Simulation summary

| Crystal | Symmetry | Theory | ρ(300 K) for 8 nm × 8 nm wire [micro-ohm cm] |
|---|---|---|---|
| Ta4N5 | I4/m | PBEsol | 21.7 |